Relaxed structures from a DFT study of these cases:
- Fe on Ga's site with added H near the interface of Al2O3 on GaN(0001)
- Fe on Ga's site near the interface of Al2O3 on GaN(0001)

They can include metastable forms and reference structures, such as a clean host or a free molecule. Learned potentials proposed many of the starting structures, and made any amorphous part.

A periodic cell (Al52FeGa74H5N75O79, charge +3, net moment 1 μB), relaxed in r2SCAN:
286
Lattice="11.4785 0 0 -0.4415 11.47 0 -0.3313 -0.3754 23.6772" pbc="T T T"
N 7.852 5.507 0.045
N 0.786 10.097 0.041
N 8.724 2.473 0.103
N 2.516 4.014 0.066
N 10.941 4.801 0.112
N 6.521 0.18 0.226
N 0.322 1.701 0.182
N 4.74 6.27 0.171
N 6.953 8.561 0.154
N 3.894 9.37 0.187
N 1.675 7.073 0.253
N 10.035 7.845 0.295
N 9.14 10.904 0.281
Ga 5.139 1.493 0.661
Ga 2.147 2.206 0.679
Ga 10.458 3.027 0.745
Ga 7.336 3.752 0.663
Ga 4.294 4.479 0.739
Ga 2.533 10.635 0.73
Ga 8.28 0.748 0.829
Ga 1.212 5.253 0.782
Ga 9.566 6.02 0.792
Ga 6.543 6.761 0.767
Ga 3.471 7.582 0.81
Ga 0.331 8.37 0.824
Ga 5.654 9.837 0.816
Ga 10.953 11.351 0.778
Ga 8.672 9.097 0.871
N 5.166 1.451 2.664
N 2.103 2.215 2.66
N 10.484 2.996 2.703
N 7.381 3.743 2.672
N 4.295 4.498 2.708
N 1.219 5.277 2.737
N 6.521 6.796 2.731
N 2.528 10.63 2.713
N 10.936 11.394 2.732
N 8.263 0.711 2.76
N 9.603 6.033 2.752
N 3.428 7.571 2.76
N 0.345 8.343 2.773
N 8.71 9.099 2.8
N 5.634 9.863 2.762
Ga 3.417 0.945 3.329
Ga 0.34 1.726 3.324
Ga 5.632 3.22 3.326
Ga 2.539 3.983 3.349
Ga 6.493 0.195 3.357
Ga 8.716 2.497 3.356
Ga 10.933 4.763 3.375
Ga 7.836 5.507 3.355
Ga 4.759 6.275 3.351
Ga 1.666 7.051 3.385
Ga 10.048 7.816 3.377
Ga 6.948 8.575 3.397
Ga 3.86 9.363 3.365
Ga 0.777 10.13 3.375
Ga 9.151 10.898 3.362
N 6.492 0.189 5.308
N 3.398 0.937 5.312
N 0.329 1.739 5.278
N 8.726 2.483 5.315
N 5.631 3.224 5.29
N 2.53 3.994 5.313
N 10.934 4.774 5.331
N 7.848 5.527 5.31
N 4.756 6.291 5.306
N 6.955 8.594 5.343
N 3.846 9.363 5.339
N 9.137 10.896 5.307
N 1.653 7.061 5.357
N 10.059 7.83 5.35
N 0.748 10.139 5.351
Ga 11.326 -0.022 5.891
Ga 8.256 0.702 5.948
Ga 5.166 1.452 5.943
Ga 7.393 3.749 5.946
Ga 4.306 4.502 5.92
Ga 6.526 6.801 5.946
Ga 3.436 7.56 5.948
Ga 0.336 8.351 5.932
Ga 5.628 9.879 5.949
Ga 2.514 10.633 5.924
Ga 2.079 2.216 5.958
Ga 10.486 2.995 5.965
Ga 1.213 5.266 5.98
Ga 9.604 6.041 5.964
Ga 8.728 9.114 5.958
N 11.202 0.104 7.824
N 8.238 0.694 7.901
N 5.133 1.428 7.893
N 2.076 2.189 7.925
N 10.49 3.008 7.927
N 7.403 3.749 7.895
N 4.313 4.495 7.863
N 9.624 6.061 7.918
N 6.557 6.814 7.89
N 3.46 7.537 7.899
N 8.774 9.11 7.913
N 5.645 9.88 7.899
N 1.218 5.248 7.955
N 0.41 8.338 7.988
N 2.5 10.556 7.967
H -0.031 10.886 8.133
Ga 8.723 2.465 8.539
Ga 5.632 3.223 8.505
Ga 2.582 3.964 8.546
Ga 4.806 6.263 8.495
Ga 6.991 8.607 8.521
Ga 6.487 0.208 8.568
Ga 3.397 0.963 8.612
Ga 0.314 1.756 8.626
Ga 10.898 4.774 8.597
Ga 7.85 5.529 8.564
Ga 1.76 6.967 8.618
Ga 10.024 7.811 8.623
Ga 3.955 9.285 8.568
Ga 9.107 10.908 8.573
Fe 1.244 9.642 8.832
N 5.64 3.237 10.423
N 4.803 6.3 10.411
N 7.013 8.656 10.447
N 6.493 0.241 10.509
N 3.404 0.902 10.54
N 8.748 2.442 10.473
N 2.617 3.947 10.499
N 7.83 5.525 10.519
N 10.089 7.751 10.55
N 3.898 9.345 10.491
N 0.852 9.965 10.52
N 9.226 10.875 10.505
N 0.351 1.629 10.604
N 10.888 4.739 10.563
N 1.727 6.988 10.584
Ga 1.241 5.169 11.037
Ga 7.399 3.71 11.053
Ga 4.393 4.539 11.082
Ga 6.528 6.856 11.089
Ga 3.525 7.556 11.119
Ga 8.783 9.109 11.118
Ga 5.678 9.914 11.097
Ga 8.284 0.673 11.189
Ga 5.164 1.517 11.186
Ga 2.128 2.196 11.215
Ga 10.471 2.925 11.162
Ga -0.089 -0.176 11.272
Ga 9.539 5.997 11.305
Ga 0.343 8.122 11.326
Ga 2.649 10.601 11.251
H 8.343 0.565 12.716
O 6.599 7.395 12.836
O 4.762 1.942 12.942
O 7.319 3.338 12.861
O 4.806 4.778 12.907
O 1.124 4.998 12.855
O 3.901 7.506 12.904
O 9.098 8.944 12.926
O 5.332 10.011 12.89
O 1.833 2.415 13.031
O -0.188 10.654 13.005
O 10.399 2.991 13.079
O 9.049 6.122 13.139
O 2.569 10.795 13.083
O 0.247 7.804 13.18
Al 8.151 7.663 13.688
Al 5.613 3.301 13.753
Al 0.517 3.561 13.81
Al 5.31 8.395 13.832
Al 8.725 2.902 13.898
Al 4.067 6.057 13.928
Al 0.873 6.338 13.981
Al 4.165 10.913 13.979
Al 10.574 9.17 14.105
Al 1.145 11.115 14.31
Al 2.878 2.37 14.495
O 8.665 1.325 14.741
O -0.266 5.199 14.841
O 2.471 6.17 14.761
Al 9.363 5.73 14.932
O 6.978 8.632 14.853
O 5.562 0.491 15.013
O 4.134 3.59 14.977
O 4.269 9.433 14.987
O 5.105 6.865 15.07
O 9.662 7.628 15.097
O 3.083 0.694 15.168
O 0.424 0.759 15.153
O 6.672 2.982 15.216
O 8.98 4.02 15.183
O 0.698 9.589 15.207
O 9.45 10.255 15.196
O 1.401 3.107 15.341
Al 10.152 0.512 15.38
Al 7.049 1.183 15.601
O 7.551 5.96 15.648
Al 7.97 9.655 15.942
Al 6.517 7.33 16.142
Al 7.462 4.235 16.282
Al 4.532 0.847 16.509
Al 2.461 6.515 16.499
Al 0.649 1.999 16.634
Al -0.121 5.117 16.65
O 7.278 11.11 16.567
Al 4.332 3.966 16.71
Al 4.093 9.179 16.68
O 10.347 1.502 16.82
O 0.752 6.608 16.798
O 2.625 8.229 16.841
Al 0.969 9.025 16.872
O 9.753 5.834 16.958
Al 9.614 7.616 17.036
O 7.972 8.285 17.082
O 6.165 1.458 17.212
O 3.812 2.364 17.254
O 5.912 4.539 17.342
O 3.205 5.206 17.412
O 5.342 8.066 17.361
O 10.75 8.918 17.425
O 0.078 3.61 17.509
O 3.994 10.772 17.473
O 8.502 3.836 17.769
Al 9.536 2.462 18.027
Al 7.147 0.373 18.088
O 1.536 1.402 18.11
O 1.544 9.837 18.454
Al 9.055 5.368 18.698
O 8.497 1.192 18.763
Al 3.268 2.31 18.936
O 9.686 7.22 18.999
Al 5.069 7.684 19.07
Al 10.276 9.336 19.102
Al 1.539 -0.031 19.185
Al 5.878 4.643 19.166
O 5.911 10.802 19.263
O -0.627 11.046 19.289
Al 0.31 3.486 19.381
O 2.138 3.675 19.383
Al 2.917 5.328 19.371
O 4.637 6.016 19.418
O 1.649 6.647 19.429
O 3.744 8.821 19.441
O 8.688 10.135 19.383
Al 4.1 10.662 19.372
O 10.563 2.217 19.482
O 10.693 4.967 19.47
O 3.391 0.605 19.607
O 4.799 3.275 19.649
Al 1.934 8.451 19.644
Al 9.87 0.52 19.685
O 7.516 5.215 19.696
Al -0.213 6.682 19.827
O 6.495 8.098 19.947
Al 7.114 9.691 19.87
O 0.097 8.518 20.081
O 1.575 -0.284 21.132
O 0.519 3.622 21.316
O 3.026 5.158 21.304
O 3.977 10.63 21.337
O 9.325 0.65 21.418
O 6.708 2.077 21.353
Al 5.219 2.946 21.51
O 5.792 4.77 21.543
O 2.026 8.642 21.473
O 3.406 2.292 21.563
O 8.942 3.866 21.577
Al 7.585 5.139 21.62
O 10.779 6.335 21.568
O 7.232 9.764 21.645
Al 3.158 0.463 21.654
O 8.011 6.922 21.735
Al 2.225 3.649 21.832
O 4.824 7.646 21.754
O 10.023 9.274 21.761
Al 0.466 9.593 21.751
Al 8.332 2.143 21.881
Al 10.592 4.531 21.888
Al 6.622 8.074 21.877
Al 4.469 5.901 21.971
Al 3.654 9.005 21.994
Al 9.618 7.539 22.137
Al 8.756 10.49 22.128
H -0.03 1.306 22.836
H 6.215 -0.225 22.88
H 1.343 6.729 22.909
N 3.079 0.517 23.65
N 5.25 2.87 23.656

A periodic cell (Al52FeGa74H5N75O79, charge +3, net moment 1 μB), relaxed in r2SCAN:
286
Lattice="11.4785 0 0 -0.4415 11.47 0 -0.3313 -0.3754 23.6772" pbc="T T T"
N 7.859 5.496 0.046
N 0.793 10.08 0.032
N 8.735 2.455 0.105
N 2.525 4.002 0.094
N 10.944 4.791 0.112
N 6.547 0.165 0.225
N 0.342 1.69 0.214
N 4.753 6.266 0.162
N 1.686 7.067 0.242
N 6.965 8.552 0.157
N 3.911 9.357 0.18
N 10.041 7.832 0.299
N 9.152 10.886 0.281
Ga 5.179 1.483 0.633
Ga 2.166 2.195 0.69
Ga 10.462 3.02 0.737
Ga 7.356 3.738 0.659
Ga 4.33 4.471 0.717
Ga 2.546 10.607 0.704
Ga 8.304 0.731 0.838
Ga 1.211 5.255 0.762
Ga 9.569 6.005 0.793
Ga 6.557 6.749 0.761
Ga 3.485 7.568 0.8
Ga 0.338 8.351 0.816
Ga 5.671 9.824 0.812
Ga 10.961 11.322 0.762
Ga 8.682 9.083 0.878
N 5.219 1.442 2.643
N 10.486 2.987 2.705
N 7.399 3.731 2.678
N 4.335 4.5 2.691
N 1.21 5.289 2.721
N 6.537 6.789 2.734
N 2.543 10.593 2.685
N 10.945 11.358 2.721
N 8.299 0.691 2.78
N 2.117 2.203 2.76
N 9.613 6.017 2.761
N 3.437 7.554 2.757
N 0.35 8.33 2.768
N 8.724 9.088 2.818
N 5.649 9.854 2.765
Ga 3.499 0.877 3.234
Ga 0.281 1.68 3.265
Ga 5.65 3.216 3.315
Ga 2.571 4.065 3.257
Ga 4.777 6.279 3.344
Ga 6.525 0.178 3.355
Ga 8.717 2.488 3.361
Ga 10.937 4.754 3.374
Ga 7.841 5.499 3.353
Ga 1.671 7.057 3.378
Ga 10.057 7.8 3.378
Ga 6.956 8.565 3.395
Ga 3.878 9.341 3.352
Ga 0.795 10.108 3.356
Ga 9.173 10.875 3.384
N 6.526 0.179 5.319
N 3.464 0.889 5.258
N 0.331 1.677 5.295
Ga 2.139 2.212 5.275
N 8.749 2.466 5.333
N 5.642 3.217 5.292
N 2.553 4.035 5.266
N 10.947 4.738 5.345
N 7.853 5.514 5.318
N 4.761 6.287 5.31
N 3.861 9.352 5.331
N 0.784 10.106 5.322
N 1.657 7.048 5.357
N 10.07 7.807 5.361
N 6.963 8.587 5.35
N 9.197 10.879 5.361
Ga 5.205 1.446 5.94
Ga 7.41 3.735 5.948
Ga 4.332 4.499 5.92
Ga 6.534 6.791 5.945
Ga 3.439 7.555 5.943
Ga 0.346 8.334 5.944
Ga 5.635 9.868 5.947
Ga 2.532 10.606 5.927
Ga 8.293 0.682 5.956
Ga 10.506 2.964 5.984
Ga 1.212 5.264 5.986
Ga 9.611 6.015 5.964
Ga 8.735 9.084 5.966
Ga -0.519 11.366 5.952
H 1.848 2.148 7.206
N 8.306 0.656 7.918
N 5.147 1.426 7.893
N 7.408 3.729 7.904
N 4.3 4.501 7.866
N 9.624 6.024 7.923
N 6.538 6.807 7.894
N 3.422 7.564 7.898
N 8.748 9.081 7.922
N 5.596 9.885 7.903
N 10.526 2.918 7.956
N 1.205 5.282 7.965
N 0.374 8.439 8.007
N 2.402 10.603 7.954
N -0.43 11.302 7.998
N 2.054 2.202 8.195
Ga 5.625 3.228 8.515
Ga 4.777 6.287 8.498
Ga 6.95 8.604 8.524
Ga 6.507 0.193 8.567
Ga 8.723 2.447 8.56
Ga 2.58 4.045 8.601
Ga 10.9 4.74 8.609
Ga 7.839 5.523 8.569
Ga 1.702 7.059 8.609
Ga 10.021 7.79 8.615
Ga 3.867 9.318 8.559
Fe 0.782 10.098 8.612
Ga 9.149 10.838 8.604
Ga 3.442 0.922 8.652
Ga 0.273 1.659 8.779
N 5.62 3.248 10.432
N 4.77 6.316 10.414
N 6.971 8.667 10.448
N 0.782 10.024 10.409
N 6.478 0.248 10.504
N 8.734 2.446 10.491
N 2.598 3.982 10.537
N 7.806 5.532 10.524
N 10.05 7.75 10.546
N 3.843 9.366 10.474
N 9.199 10.873 10.525
N 3.395 0.92 10.567
N 10.869 4.738 10.572
N 1.69 7.031 10.568
N 0.319 1.625 10.708
Ga 1.213 5.208 11.046
Ga 7.381 3.718 11.063
Ga 4.382 4.556 11.104
Ga 6.499 6.864 11.091
Ga 3.491 7.578 11.116
Ga 8.742 9.1 11.126
Ga 5.629 9.925 11.091
Ga 8.259 0.673 11.2
Ga 5.157 1.522 11.2
Ga 10.443 2.941 11.212
Ga 2.571 10.607 11.212
Ga 2.125 2.216 11.253
Ga 9.516 6.004 11.311
Ga 0.302 8.172 11.285
Ga -0.573 11.283 11.325
H 8.321 0.557 12.726
O 6.572 7.404 12.837
O 7.308 3.348 12.871
O 4.792 4.785 12.925
O 1.101 5.022 12.859
O 3.875 7.515 12.9
O 9.07 8.939 12.929
O 5.294 10.024 12.884
O 4.769 1.937 12.954
O -0.206 10.624 13.019
O 1.832 2.451 13.059
O 10.383 3.01 13.113
O 9.028 6.121 13.146
O 2.527 10.796 13.059
O 0.225 7.82 13.154
Al 8.123 7.66 13.693
Al 5.603 3.302 13.769
Al 0.506 3.59 13.836
Al 5.284 8.414 13.834
Al 8.701 2.911 13.925
Al 4.046 6.073 13.932
Al 0.853 6.365 13.979
Al 4.123 10.938 13.978
Al 10.556 9.154 14.11
Al 1.132 11.099 14.31
Al 2.86 2.373 14.529
O 8.661 1.322 14.744
O -0.273 5.209 14.848
O 2.449 6.182 14.768
Al 9.35 5.736 14.941
O 6.961 8.639 14.857
O 5.559 0.485 15.019
O 4.132 3.581 14.992
O 4.236 9.446 14.984
O 0.42 0.754 15.149
O 5.086 6.882 15.068
O 9.66 7.627 15.1
O 3.087 0.678 15.153
O 6.681 2.98 15.221
O 8.979 4.026 15.205
O 0.691 9.579 15.213
O 9.441 10.248 15.197
Al 10.145 0.503 15.382
O 1.386 3.11 15.368
Al 7.046 1.174 15.609
O 7.533 5.96 15.643
Al 7.961 9.653 15.949
Al 6.503 7.332 16.143
Al 7.46 4.235 16.3
Al 4.538 0.838 16.518
Al 2.442 6.504 16.513
Al 0.634 1.984 16.646
O 7.278 11.111 16.576
Al 4.335 3.96 16.726
Al -0.142 5.102 16.661
Al 4.078 9.174 16.678
O 10.341 1.477 16.829
O 0.742 6.577 16.839
O 2.609 8.222 16.848
Al 0.966 9.042 16.885
O 9.735 5.835 16.962
Al 9.612 7.617 17.048
O 7.966 8.279 17.081
O 6.165 1.456 17.22
O 3.807 2.353 17.255
O 5.913 4.533 17.357
O 3.209 5.202 17.416
O 5.331 8.065 17.361
O 10.748 8.92 17.433
O 0.034 3.587 17.516
O 3.989 10.765 17.477
O 8.503 3.832 17.781
Al 9.553 2.466 18.035
Al 7.153 0.378 18.1
O 1.53 1.389 18.109
O 1.548 9.838 18.462
Al 9.052 5.365 18.71
O 8.503 1.197 18.77
Al 3.272 2.307 18.942
O 9.691 7.221 19.004
Al 5.071 7.68 19.074
Al 10.273 9.327 19.117
Al 1.538 -0.033 19.196
Al 5.881 4.638 19.189
O 5.912 10.802 19.265
O -0.625 11.035 19.305
Al 0.31 3.481 19.394
O 2.133 3.669 19.369
Al 2.919 5.317 19.38
O 4.637 6.012 19.426
O 1.659 6.64 19.442
O 3.748 8.819 19.444
O 8.685 10.132 19.376
Al 4.101 10.66 19.376
O 10.572 2.206 19.497
O 10.697 4.964 19.47
O 3.39 0.602 19.61
Al 1.941 8.445 19.646
Al 9.871 0.513 19.69
O 4.793 3.268 19.652
O 7.52 5.213 19.704
Al -0.204 6.676 19.829
O 6.503 8.092 19.941
Al 7.114 9.687 19.87
O 0.107 8.511 20.082
O 1.578 -0.288 21.142
O 6.721 2.069 21.337
O 0.529 3.62 21.325
O 3.032 5.141 21.311
O 3.979 10.628 21.34
O 9.331 0.636 21.422
Al 5.232 2.933 21.522
O 5.798 4.76 21.531
O 2.035 8.638 21.473
O 3.407 2.284 21.572
O 8.949 3.856 21.578
Al 7.592 5.129 21.634
O 10.784 6.327 21.57
O 7.234 9.758 21.644
Al 3.161 0.458 21.662
O 8.017 6.914 21.735
O 4.834 7.639 21.745
Al 0.47 9.582 21.749
O 10.024 9.261 21.753
Al 8.337 2.13 21.883
Al 2.232 3.639 21.856
Al 10.595 4.524 21.894
Al 6.631 8.066 21.883
Al 4.477 5.895 21.967
Al 3.666 8.997 21.991
Al 9.621 7.528 22.144
Al 8.759 10.477 22.131
H 6.261 -0.25 22.881
H 0.006 1.301 22.867
H 1.356 6.732 22.898
N 5.269 2.863 23.645
N 3.092 0.511 23.67

A periodic cell (Al52FeGa74H5N75O79, charge +4), relaxed in r2SCAN:
286
Lattice="11.4785 0 0 -0.4415 11.47 0 -0.3313 -0.3754 23.6772" pbc="T T T"
N 0.786 10.095 0.046
N 8.723 2.472 0.107
N 2.516 4.012 0.064
N 10.939 4.799 0.112
N 7.852 5.505 0.051
N 6.521 0.178 0.228
N 0.322 1.7 0.183
N 4.74 6.268 0.176
N 6.952 8.559 0.159
N 3.893 9.367 0.188
N 1.675 7.071 0.255
N 10.034 7.843 0.3
N 9.139 10.903 0.284
Ga 5.137 1.49 0.661
Ga 2.146 2.205 0.676
Ga 10.458 3.027 0.745
Ga 7.334 3.75 0.664
Ga 4.292 4.476 0.74
Ga 2.532 10.633 0.73
Ga 8.278 0.747 0.829
Ga 1.211 5.251 0.779
Ga 9.566 6.019 0.792
Ga 6.542 6.759 0.771
Ga 3.47 7.581 0.812
Ga 0.33 8.368 0.824
Ga 5.652 9.835 0.816
Ga 10.952 11.35 0.778
Ga 8.671 9.098 0.872
N 5.165 1.45 2.666
N 2.102 2.214 2.662
N 10.483 2.994 2.704
N 7.38 3.742 2.675
N 4.293 4.498 2.711
N 1.218 5.276 2.737
N 6.519 6.796 2.736
N 2.528 10.629 2.715
N 10.935 11.393 2.733
N 8.262 0.71 2.762
N 9.602 6.032 2.753
N 3.426 7.571 2.763
N 0.344 8.341 2.775
N 8.708 9.099 2.804
N 5.632 9.863 2.765
Ga 3.417 0.944 3.328
Ga 0.339 1.724 3.323
Ga 5.631 3.219 3.325
Ga 2.538 3.982 3.349
Ga 6.493 0.194 3.357
Ga 8.717 2.495 3.356
Ga 10.933 4.761 3.373
Ga 7.836 5.504 3.355
Ga 4.758 6.274 3.352
Ga 1.665 7.05 3.384
Ga 10.047 7.813 3.376
Ga 6.947 8.574 3.398
Ga 3.859 9.362 3.365
Ga 0.776 10.129 3.371
Ga 9.151 10.898 3.363
N 6.491 0.19 5.311
N 3.395 0.938 5.315
N 0.327 1.74 5.279
N 8.725 2.483 5.317
N 5.628 3.225 5.292
N 2.527 3.994 5.316
N 10.932 4.774 5.333
N 7.844 5.528 5.312
N 4.753 6.292 5.31
N 6.953 8.596 5.347
N 3.843 9.364 5.342
N 0.745 10.141 5.346
N 9.136 10.897 5.309
N 1.65 7.062 5.358
N 10.055 7.831 5.351
Ga 11.324 -0.021 5.891
Ga 8.254 0.702 5.947
Ga 5.164 1.453 5.941
Ga 7.391 3.75 5.945
Ga 4.304 4.503 5.92
Ga 6.524 6.802 5.947
Ga 3.433 7.56 5.948
Ga 0.334 8.355 5.925
Ga 5.625 9.881 5.949
Ga 2.508 10.633 5.918
Ga 2.075 2.217 5.957
Ga 10.484 2.996 5.965
Ga 1.21 5.268 5.98
Ga 9.601 6.041 5.962
Ga 8.727 9.116 5.957
N 11.203 0.103 7.826
N 8.239 0.692 7.905
N 5.133 1.427 7.893
N 2.072 2.188 7.928
N 10.49 3.008 7.93
N 7.402 3.749 7.895
N 4.311 4.495 7.864
N 9.622 6.059 7.918
N 6.556 6.816 7.892
N 3.459 7.536 7.902
N 8.776 9.112 7.916
N 5.639 9.881 7.901
N 1.217 5.253 7.958
N 0.413 8.354 7.982
N 2.476 10.552 7.968
H -0.03 10.888 8.146
Ga 8.721 2.466 8.536
Ga 5.631 3.222 8.503
Ga 2.583 3.965 8.547
Ga 4.806 6.261 8.497
Ga 6.99 8.605 8.524
Ga 6.487 0.207 8.566
Ga 3.4 0.96 8.604
Ga 0.309 1.752 8.623
Ga 10.896 4.774 8.596
Ga 7.849 5.527 8.563
Ga 1.763 6.97 8.624
Ga 10.027 7.805 8.617
Ga 3.95 9.278 8.571
Ga 9.114 10.909 8.57
Fe 1.232 9.648 8.829
N 5.639 3.237 10.421
N 4.802 6.301 10.414
N 7.018 8.658 10.45
N 0.943 9.87 10.432
N 6.493 0.24 10.509
N 3.407 0.906 10.534
N 8.749 2.442 10.472
N 2.619 3.944 10.5
N 7.826 5.524 10.52
N 10.082 7.743 10.547
N 3.908 9.343 10.494
N 9.237 10.869 10.51
N 0.349 1.63 10.613
N 10.888 4.744 10.564
N 1.729 6.981 10.593
Ga 1.244 5.158 11.047
Ga 7.395 3.711 11.054
Ga 4.396 4.539 11.086
Ga 6.526 6.856 11.096
Ga 3.528 7.555 11.128
Ga 8.784 9.102 11.129
Ga 5.689 9.913 11.11
Ga 8.267 0.686 11.192
Ga 5.169 1.524 11.186
Ga 2.136 2.197 11.222
Ga 10.461 2.945 11.169
Ga 9.527 5.989 11.315
Ga 0.315 8.055 11.343
Ga 2.704 10.623 11.26
Ga 11.292 -0.074 11.376
H 8.377 0.545 12.715
O 6.6 7.404 12.838
O 4.759 1.93 12.941
O 7.319 3.32 12.856
O 4.816 4.773 12.908
O 1.121 4.992 12.86
O 3.907 7.511 12.908
O 9.106 8.938 12.931
O 5.325 10.026 12.895
O 1.832 2.406 13.031
O -0.179 10.655 12.99
O 10.398 2.984 13.081
O 9.051 6.119 13.145
O 2.561 10.78 13.079
O 0.247 7.79 13.19
Al 8.149 7.66 13.7
Al 5.614 3.289 13.759
Al 0.517 3.557 13.821
Al 5.311 8.409 13.843
Al 8.718 2.901 13.909
Al 4.084 6.059 13.925
Al 0.884 6.327 13.999
Al 4.155 10.932 13.997
Al 10.567 9.147 14.135
Al 1.152 11.104 14.33
Al 2.883 2.357 14.494
O 8.672 1.319 14.739
O -0.256 5.187 14.849
O 2.49 6.155 14.756
Al 9.371 5.729 14.944
O 6.979 8.638 14.856
O 5.571 0.5 15.022
O 4.143 3.571 14.976
O 4.272 9.445 14.994
O 5.11 6.871 15.073
O 9.661 7.629 15.101
O 0.431 0.746 15.164
O 3.099 0.669 15.15
O 6.688 2.98 15.212
O 8.982 4.024 15.185
O 0.69 9.567 15.2
O 9.452 10.258 15.199
O 1.413 3.092 15.338
Al 10.157 0.514 15.395
Al 7.06 1.183 15.611
O 7.557 5.967 15.653
Al 7.971 9.659 15.948
Al 6.519 7.335 16.151
Al 7.462 4.239 16.283
Al 4.549 0.849 16.523
Al 2.486 6.522 16.488
Al 0.657 2.014 16.646
O 7.287 11.116 16.576
Al 4.327 3.961 16.71
Al -0.099 5.144 16.66
O 0.761 6.663 16.744
Al 4.104 9.188 16.688
O 10.352 1.536 16.814
O 2.647 8.229 16.837
Al 0.963 8.966 16.865
O 9.767 5.837 16.958
Al 9.602 7.615 17.055
O 7.966 8.289 17.087
O 6.177 1.466 17.221
O 3.812 2.358 17.254
O 5.908 4.538 17.335
O 3.194 5.2 17.408
O 5.347 8.07 17.366
O 10.739 8.916 17.426
O 0.125 3.64 17.512
O 4.005 10.777 17.483
O 8.502 3.843 17.768
Al 9.521 2.462 18.035
Al 7.148 0.372 18.099
O 1.544 1.404 18.115
O 1.536 9.818 18.444
Al 9.055 5.366 18.706
O 8.499 1.189 18.771
Al 3.268 2.304 18.938
O 9.678 7.209 19.001
Al 5.069 7.683 19.075
Al 10.286 9.352 19.1
Al 1.548 -0.04 19.175
Al 5.876 4.64 19.16
O 5.918 10.799 19.271
O -0.622 11.057 19.282
Al 0.315 3.491 19.383
O 2.146 3.672 19.401
Al 2.914 5.329 19.373
O 4.635 6.013 19.412
O 1.638 6.645 19.414
O 3.744 8.82 19.448
O 8.696 10.136 19.394
Al 4.108 10.659 19.384
O 10.565 2.224 19.475
O 10.691 4.965 19.479
O 3.393 0.598 19.609
O 4.804 3.269 19.647
Al 1.931 8.449 19.643
Al 9.878 0.526 19.692
O 7.511 5.21 19.697
Al -0.221 6.683 19.836
Al 7.122 9.685 19.873
O 6.498 8.094 19.95
O 0.091 8.518 20.084
O 1.577 -0.293 21.13
O 0.518 3.619 21.318
O 3.023 5.165 21.306
O 3.979 10.627 21.343
O 9.332 0.652 21.424
O 6.708 2.069 21.359
Al 5.22 2.942 21.505
O 5.79 4.765 21.549
O 2.023 8.631 21.474
O 3.41 2.289 21.565
O 8.939 3.864 21.579
Al 7.583 5.135 21.615
O 10.778 6.335 21.575
O 7.234 9.76 21.65
Al 3.157 0.459 21.652
O 8.01 6.917 21.741
Al 2.227 3.647 21.822
O 4.825 7.641 21.758
O 10.025 9.273 21.771
Al 0.466 9.589 21.753
Al 8.333 2.141 21.883
Al 10.591 4.529 21.884
Al 6.622 8.071 21.878
Al 4.469 5.898 21.975
Al 3.653 8.999 21.991
Al 9.615 7.538 22.141
Al 8.758 10.489 22.128
H -0.031 1.306 22.837
H 6.215 -0.228 22.882
H 1.345 6.728 22.911
N 3.078 0.515 23.652
N 5.25 2.868 23.661
